{"compound": "(11-20)-oriented RhPt2Ga2 surface", "space_group": "P-3m1", "system": "8.2 Å film", "method": "HSE12", "computed energy gap [eV]": 0.00}
{"compound": "(11-20)-oriented CdHg3Se2Te2 surface", "space_group": "R3m", "system": "6.7 Å film", "method": "GGA-PBEsol", "computed energy gap [eV]": 0.86}
{"compound": "(100)-oriented LaRhPdSi2 surface", "space_group": "I-4m2", "system": "4.1 Å film", "method": "r²SCAN", "computed energy gap [eV]": 0.00}
{"compound": "Cd2ZnTe3", "space_group": "Cc", "system": "(010) surface, 13.5 Å film", "method": "HSE", "computed energy gap [eV]": 2.12}
{"compound": "BaLaAl2Ge2", "space_group": "P-3m1", "method": "HSE", "computed energy gap [eV]": 0.00}
{"compound": "Fe2Al", "system": "(0001) slab, about 10 Å thick ({111} on the underlying cubic axes), with Mn for the outermost Fe", "method": "HSE", "computed energy gap [eV]": 0.00}
{"compound": "Ag5Cu4", "space_group": "Fmmm", "method": "r2SCAN+D4", "computed energy gap [eV]": 0.00}
{"compound": "LaScPd2", "space_group": "P4/mmm", "system": "(110) surface, 9.5 Å film", "method": "r2SCAN+SOC", "computed energy gap [eV]": 0.00}
{"compound": "(110)-oriented TiWN surface", "space_group": "I4_1md", "system": "4.5 Å film", "method": "r2SCAN+SOC", "computed energy gap [eV]": 0.00}
{"compound": "Ag4Cu", "system": "(001) film, about 9 Å thick ({111} on the underlying cubic axes), with Au for the outermost Ag", "method": "optPBE-vdW", "computed energy gap [eV]": 0.00}
{"compound": "ZrTiCu", "system": "(110) slab, about 9 Å thick, with Ag for the outermost Cu", "method": "HSE", "computed energy gap [eV]": 0.00}
{"compound": "LiPdH", "space_group": "P4/mmm", "method": "r²SCAN", "computed energy gap [eV]": 0.00}